DFT results

With PW91, we obtain for a two-dimensional (2D) nanosheet of ordered GeSb₂S₁.₅Te₂.₅ [Pm, No. 6] (1L nanosheet) (remark: doubtful: the gap is so narrow that the bands may be crossed or inverted) a calculated direct gap Eg,dir of 0.294 eV.